Task: estimate the r2SCAN+rVV10 result for Hf0.5Zr0.5O2 (polar orthorhombic Pca2₁) doped with Sc on 6.25% of the cation sublattice and charge-balanced by vacancies on 1.56% of O sites (εxx = εyy = 0% referred to the polar phase's (001) plane, this phase's own lowest-energy orientation, one SQS realization, Hf15Zr15Sc2O63) (remark: not checked against measurements).
Answer: calculated electronic band gap (counting any defect levels) 3.9 eV

Q: What does HSE06 give for substitutional F at the O site in a-InGaZnO with In:Ga:Zn = 1:1:2 (O site, first coordination shell in the undefected structure: 2 Ga (1.84, 1.88 Å) + 1 Zn (1.97 Å)) (remark: a learned potential made the glass; not checked against measurements; one site in one model; includes a lasting rearrangement of the glass)?
A: The (−/+) defect level below the bottom of the conduction band is -0.84 eV.

Q: What does r2SCAN molecular dynamics give for one impact of a neutral 25 eV Ar atom on non-crystalline SiO2 having 1.4 free OH groups per nm² of surface (incident along the normal, aimed at a point 0.1 Å from the middle of the widest gap between the top atoms, on a line that passes 0.78 Å from O 3.4 Å below the top and 1.48 Å from Si 3.7 Å below the top, slab at 0 K, depths below the host's highest atom, negative above it) (remark: one trajectory, not a mean; a learned potential made the glass)?
A: The projectile depth position (t = 34.4 fs) is 2.60 Å, the projectile depth position (t = 47.3 fs) is 3.12 Å, the projectile depth position (t = 137.3 fs) is 2.67 Å, the projectile depth position (t = 183.8 fs) is 0.98 Å, the projectile depth position (t = 213.8 fs) is -0.19 Å and the projectile depth position (t = 258.8 fs) is -1.98 Å.

Task: estimate the ωB97M-V/SMD//B3LYP-D4 with no outer waters result for the aqueous conversion of [TeO(OH)2(H2O)] (seesaw, singlet) to [Te(OH)4] (seesaw, singlet) (water gained or lost referenced to the liquid) (remark: not checked against measurements).
Answer: standard Gibbs energy change at 25 °C 0.7 kJ/mol